Computed values

DD-r2SCANH predicts that CaC₂ in No. 139 has a minimum direct energy gap less the fundamental gap with the dielectric-dependent hybrid DD-r²SCANH of 1.17 eV. DFT (r2SCAN) gives Th₂Ti₂Sb₂O₃ in No. 139 a heat of formation of -2.36 eV per atom. r2SCANh predicts that Lu₂ZnHfO₆ in No. 33 has a calculated direct gap E_g^dir of 5.08 eV, a calculated band gap with SOC of 5.04 eV, a mass per unit volume of 9.29 g/cm3 and a formation energy with respect to competing phases of 27 meV per atom. DFT (PBE) gives Hf(TeO₃)₂ in No. 14 a mass per unit volume of 4.51 g/cm3, a formation energy with respect to competing phases of 16 meV per atom and an E_coh per atom of 5.14 eV per atom. DFT (r2SCAN) predicts that Li₃BN₂ in No. 12 has a mass per unit volume of 1.79 g/cm3, a formation energy with respect to competing phases of 19 meV per atom and an E_coh per atom of 4.36 eV per atom. In the lab, Li3BN2 (α, tetragonal, P42212) shows a density of 1.747 g/cm³ (calculated from X-ray cell). r2SCAN+U predicts that NaFePO5 in P-1 has a mass per unit volume of 3.28 g/cm3 and a formation energy with respect to competing phases of 62 meV per atom. DFT (PBE) gives TiCl₃ in No. 63 a largest local moment of 0.55 Bohr magnetons, a net magnetization of 0.00 T, a modulus of the electron spin polarization P(E_F) of 0.0 % and a FM stabilisation energy against the most favourable competing order of -6 meV per magnetic atom. DFT (r2SCAN) predicts that NiPd₂Te₂ in No. 72 has a mean atomic volume of 18.7 Å³ per atom. r2SCAN+rVV10 gives PaUO4Cl2 in P21/m a bulk elastic modulus of 53 GPa. DFT (r2SCAN) gives GdRu₃B₂ in No. 191 a shear modulus μ of 100 GPa and a Young's modulus E of 262 GPa. DFT (r2SCAN) gives NaBa₂InBi₄ in No. 8 a magnetization M of 0.00 μB/atom. DD-r2SCANH with spin-orbit coupling gives PTeO₃F₃ in No. 76 a minimum direct energy gap less the fundamental gap with the dielectric-dependent hybrid DD-r²SCANH of 0.06 eV.